Computed values

r2SCAN on r2SCAN+rVV10 geometries predicts that a surface Cu atom (bonded to 9 Cu, and to Cl of the adsorbate; 0.2 Å above the adsorbate-free surface's top heavy atom; one of 2 alike) beside intact adsorbed ZnCl2 on clean Cu(111) surface (coverage 1.14 per nm²) (remark: at best metastable, as a reacted form is lower) has a Bader charge of Cu (ground state) of 0.15 e and a Bader charge of Cu (with the core hole, counting its charge) of 0.65 e.